Computed values

Calculations on hexagonal YZn5 (space group P6/mmm, #191) with DFT (r2SCAN) yield a net magnetization of 0.0 Bohr magnetons per atom.
Calculations on rhombohedral Nd4O12Ti3 (space group R-3, #148) (temperature: 300) with Boltzmann equation in PET-OMat, on a structure that the potential relaxed and DFT didn't yield a mean LTC at 300 K (phonon Boltzmann equation, machine-learned force field) of 1.71 W m⁻¹ K⁻¹, a MLIP-BTE lattice thermal conductivity κL in the best-conducting direction at 300 K of 1.90 W m⁻¹ K⁻¹, a lattice thermal conductivity along the least conductive direction at 300 K (BTE, machine-learned potential) of 1.33 W m⁻¹ K⁻¹, a lattice thermal conductivity anisotropy ratio κ_max/κ_min at 300 K (BTE, machine-learned potential) of 1.43, an isotropic average of κl at 300 K in the absence of isotopic disorder (MLFF-based Boltzmann transport calculation) of 1.71 W m⁻¹ K⁻¹ and an average phonon linewidth-to-frequency ratio at 300 K from the Boltzmann transport equation with a machine-learned interatomic potential of 5.90 %.
With r²SCAN+rVV10, we obtain for rhombohedral Bi2Mg (space group R-3m, #166) (spin polarization neglected) an average volume per atom of 32 Å³/atom.
With DFT (r2SCAN), we obtain for hexagonal Ge3Zr5 (space group P63/mcm, #193) a ΔHf of -0.9 eV per atom.